r2SCAN on HSE06 geometries run on diamond-cubic Ge (Fd-3m), Fe on Ge's site, at the measured lattice, charge -2, spin 2, about D2d symmetry, nucleus: Ge with 4 Ge at 2.44 to 2.45 Å, 6.18 Å from the atom with the most spin, mean of 8 alike (remark: the isotropic part lacks core polarization) finished: isotropic ⁷³Ge hyperfine coupling a = -2.80 MHz, axial ⁷³Ge hyperfine coupling b (A∥ = a + 2b) = -0.18 MHz
r2SCAN on HSE06 geometries run on rutile GeO2 (No. 136), Cr substituting for Ge (Cr_Ge), charge -1, spin 3/2, about D2h symmetry, nucleus: Ge with 6 O at 1.84 to 1.92 Å, 2.86 Å from the atom with the most spin, mean of 2 alike (remark: the isotropic part lacks core polarization) finished: isotropic ⁷³Ge hyperfine coupling a = -8.35 MHz, axial ⁷³Ge hyperfine coupling b (A∥ = a + 2b) = -0.16 MHz